Formula  Symmetry  System  Method  Ground-state Bader charge of Hf [e]  Shift in the QTAIM atomic charge of Hf from its value in the defect-free crystal [e]
monoclinic HfO2  P21/c  Os on Hf's site, charge -2, atom: Hf with 7 O at 1.96 to 2.27 Å, 3.9 Å from the defect  DFT (r2SCAN)  2.60  -0.05